{"formula": "BeMgGe₂As₄", "sg": "I4̄2m, no. 121", "xc": "DFT-HSE06", "calculated smallest direct gap [eV]": 0.574}
{"formula": "NaScW2O8", "sg": "P-3m1", "xc": "DFT-HSE06", "onset of strong absorption (10 per μm) [eV]": 6.110, "reflectance at 589 nm [%]": 8.277, "refractive index at 589 nm": 1.808, "extinction coefficient at 589 nm": 0.000, "refractive index at 193 nm": 2.657}
{"formula": "Ba₃SrTaNbO₉", "sg": "P3m1, no. 156", "case": "(0001) biaxial strain, ε = +1%", "xc": "GW (G0W0@HSE06)", "calculated smallest direct gap [eV]": 5.336}
{"formula": "Li₃SbSe₄", "sg": "I4/mmm, no. 139", "xc": "DFT-r2SCAN", "formation energy [eV per atom]": -0.77}
{"formula": "Ge₄Si₅C₃", "sg": "Pm, no. 6", "case": "at 4 gigapascals", "xc": "GAM", "volume [Å³ per atom]": 15.8}
{"formula": "ZrTe2", "sg": "P63mc", "xc": "r2SCAN+D3(BJ)", "density of states within about 0.2 eV of the Fermi level [states/eV per atom]": 0.248, "shear modulus (Hill average) [GPa]": 15.92, "Young's modulus (Hill average) [GPa]": 39.51, "elastic constant C11 [GPa]": 71.13, "elastic constant C12 [GPa]": 14.82, "elastic constant C13 [GPa]": 9.69}
{"formula": "LaHfSbO₆", "sg": "P312, no. 149", "case": "(112̄0) biaxial strain, ε = -0.5%", "xc": "SevenNet-0 (machine-learned potential)", "energy relative to the unstrained cell [meV/atom]": 0.407, "mean in-plane stress, positive in tension [GPa]": -0.893}
{"formula": "Al4SbSe3", "sg": "I4/mmm", "xc": "MACE-MPA-0 (machine-learned potential)", "bulk modulus [GPa]": 60}
{"formula": "BaTa₂Se₂S₄", "sg": "Cm, no. 8", "case": "at 2 gigapascals", "xc": "rev-vdW-DF2", "calculated smallest direct gap [eV]": 1.022}
{"formula": "CuV₃O₈", "sg": "C2/m, no. 12", "case": "(010) biaxial strain, ε = -0.5%", "xc": "DFT-PBEsol", "density of states within about 0.4 eV of the Fermi level [states/eV per atom]": 0.362, "largest spin moment on one atom [μB]": 0.188}
{"formula": "Sr₂ZrSnO₆", "sg": "Fm3̄m, no. 225", "xc": "MACE-MPA-0 (machine-learned potential)", "formation energy [eV per atom]": -2.87}
{"formula": "Hg₂ZnO₃", "sg": "Cmc2₁, no. 36", "xc": "rMS-RPBEl", "formation energy [eV per atom]": -0.41}